Calculated properties

Q: What does r2SCAN give for the (0001) face of Mg2Rh2PdSn4 (P3m1)?
A: The E_ad of H using r²SCAN is -0.03 eV, the CO adsorption energy using the regularized-restored SCAN (r²SCAN) functional is -1.00 eV and the atomic hydrogen adsorption energy minus CO adsorption energy from the r²SCAN meta-GGA is 0.96 eV.